Simulation summary

According to BLYP, VAu3 (I4/mmm) (remark: not the ground state) has a computed band gap of 0.0 eV.

According to DFT-HSE06, Al3As2Sb (P3m1) (-1% (0001) biaxial strain) has a computed band gap of 1.2 eV.

According to DFT-PBEsol, ZnTl2Se4 (I-4) has a computed band gap of 0.2 eV.

At the vdW-DF level, Mg2ZrZn6 (P6/mmm) shows a computed band gap of 0.0 eV.

According to MGGAC, CaMg3Se4 (Pm-3m) has a computed band gap of 2.8 eV.

According to DFT-r2SCAN, Sr3CoO6 (C2/m) (on the lattice of Ba3CoO6) has a computed band gap of 0.0 eV.

At the DFT (LDA) level, CaVBr5Cl (P1) shows a computed band gap of 0.0 eV.

According to optB88-vdW, ordered SnS1.5Se0.5 (Pm) has a computed band gap of 1.0 eV.

At the DFT-PBEsol level, Ta3C2P (P6_3/mmc) (keeping the Zr3C2P lattice) shows a computed band gap of 0.0 eV.

At the optB88-vdW level, ordered Hg0.5Zn0.5S (Pna2_1) (+2% (001) biaxial strain) shows a computed band gap of 0.7 eV.

At the TPSS level, AcAg2BS4 (I222) (uniaxially strained by -3.6% along [100], zero transverse strain) shows a computed band gap of 0.6 eV.

At the HSEsol level, Ta5Cr (C2/m) (-2% uniaxial strain along [001]) shows a computed band gap of 0.0 eV.